Simulation summary

An O atom (in C3H9O3Si; bonded to 2 O) of the adsorbed product of the step O-SiMe3* + O3 → O-SiMe2(OOOMe)* (earlier: SiMe3(NMe2) binds at O-H and loses NMe2 as HNMe2) on low-cristobalite SiO2 (101) facet terminated by single silanols at 4.9/nm² (adsorption density 0.61 nm⁻²) was studied in r2SCAN+rVV10 (remark: the product may have lower forms), where its smallest bond length d(O–O) equals 1.43 Å, its longest O–O bond length equals 1.46 Å and its height relative to the topmost heavy atom of the surface before adsorption equals 2.3 Å.